First-principles data

crystal & symmetry & system & method & result \\
\hline
Zn2Zr7Te2 & Imm2, orthorhombic & spin-restricted & r2SCAN meta-GGA & volumetric mass density 6.99 g/cm³; E_coh per atom 4.78 eV atom⁻¹; DOS at the Fermi level 1.032 per eV per atom \\
HfAuCsSe2S & Cmcm, orthorhombic & spin-restricted & r2SCAN meta-GGA & volumetric mass density 7.18 g/cm³; E_coh per atom 4.27 eV atom⁻¹ \\
InCuPdZr & F-43m, cubic & - & r2SCAN meta-GGA & volumetric mass density 9.12 g/cm³; E_coh per atom 4.55 eV atom⁻¹; DOS at the Fermi level 0.37 per eV per atom \\
LaCsSe2 & R-3m, rhombohedral & - & r2SCAN+rVV10 & volumetric mass density 4.99 g/cm³; formation energy with respect to competing phases -126 meV per atom; E_coh per atom 4.70 eV atom⁻¹ \\
Cu2Li4Na3Br11 & P-1, triclinic & - & r2SCAN meta-GGA & volumetric mass density 3.54 g/cm³; formation energy with respect to competing phases 43 meV per atom; E_coh per atom 2.93 eV atom⁻¹ \\
LiTi2O4 & Imma & - & r2SCAN+U & volumetric mass density 3.68 g/cm³; formation energy with respect to competing phases -1 meV per atom \\
CuBi2Tl2O5 & P4, tetragonal & - & r2SCAN+rVV10 & volumetric mass density 7.57 g/cm³; E_coh per atom 3.80 eV atom⁻¹ \\
Al4Ba3O9 & C2, monoclinic & - & r2SCAN meta-GGA & volumetric mass density 4.20 g/cm³; formation energy with respect to competing phases 49 meV per atom; E_coh per atom 6.10 eV atom⁻¹ \\
AgTaTe3 & Cmcm & - & r2SCAN meta-GGA & volumetric mass density 8.50 g/cm³; formation energy with respect to competing phases 70 meV per atom; DOS at the Fermi level 0.09 per eV per atom \\
VMnS2 & P63mc, hexagonal & - & r2SCAN meta-GGA & volumetric mass density 4.26 g/cm³; formation energy with respect to competing phases 46 meV per atom; E_coh per atom 4.63 eV atom⁻¹ \\
Ni8La & C2/m, monoclinic & - & r2SCAN meta-GGA & volumetric mass density 8.55 g/cm³; formation energy with respect to competing phases 108 meV per atom; E_coh per atom 4.62 eV atom⁻¹; DOS at the Fermi level 0.97 per eV per atom \\
Sc2O2Se & P63/mmc & - & r2SCAN+rVV10 & volumetric mass density 4.70 g/cm³; formation energy with respect to competing phases -13 meV per atom; E_coh per atom 6.65 eV atom⁻¹ \\
InBiO3 & Pna21, orthorhombic & - & r2SCAN+rVV10 & volumetric mass density 8.87 g/cm³; formation energy with respect to competing phases 20 meV per atom; E_coh per atom 4.36 eV atom⁻¹ \\
NbIBr3 & Immm, orthorhombic & - & r2SCAN+D4 & volumetric mass density 4.79 g/cm³; formation energy with respect to competing phases 4 meV per atom \\
CuMnThGe2 & Cmme, orthorhombic & - & r2SCAN meta-GGA & volumetric mass density 9.04 g/cm³; formation energy with respect to competing phases 32 meV per atom; E_coh per atom 4.69 eV atom⁻¹; DOS at the Fermi level 0.39 per eV per atom \\
Li5Na7O6 & C2, monoclinic & - & r2SCAN meta-GGA & volumetric mass density 2.33 g/cm³; formation energy with respect to competing phases 88 meV per atom; E_coh per atom 3.33 eV atom⁻¹ \\
Zr2Mg3Sc7Si8 & P2/m, monoclinic & - & r2SCAN meta-GGA & volumetric mass density 3.53 g/cm³; formation energy with respect to competing phases 20 meV per atom; E_coh per atom 4.84 eV atom⁻¹; DOS at the Fermi level 0.48 per eV per atom \\
NiVCl6 & P-31m & - & r2SCAN+U & volumetric mass density 2.67 g/cm³; formation energy with respect to competing phases 52 meV per atom \\
elpasolite EuKCs2F6 & - & - & r2SCAN meta-GGA & volumetric mass density 4.38 g/cm³; formation energy with respect to competing phases -22 meV per atom; E_coh per atom 4.35 eV atom⁻¹ \\
AuLu2O2F3 & R-3m, rhombohedral & - & r2SCAN meta-GGA & volumetric mass density 9.01 g/cm³; formation energy with respect to competing phases 141 meV per atom; E_coh per atom 5.87 eV atom⁻¹ \\
RbNa2AuO2 & Pnnm & - & r2SCAN meta-GGA & volumetric mass density 5.31 g/cm³; formation energy with respect to competing phases -19 meV per atom; E_coh per atom 3.19 eV atom⁻¹ \\
AlPtSc & Pnma, orthorhombic & - & r2SCAN meta-GGA & volumetric mass density 8.46 g/cm³; formation energy with respect to competing phases -99 meV per atom; E_coh per atom 5.67 eV atom⁻¹; DOS at the Fermi level 0.44 per eV per atom \\
Co2Y4La & C2/c, monoclinic & - & DFT (PBE) & volumetric mass density 5.67 g/cm³; E_coh per atom 4.57 eV atom⁻¹; DOS at the Fermi level 1.15 per eV per atom \\
MoRuGe & F-43m & - & DFT (PBE) & volumetric mass density 8.79 g/cm³; E_coh per atom 5.70 eV atom⁻¹; DOS at the Fermi level 0.11 per eV per atom \\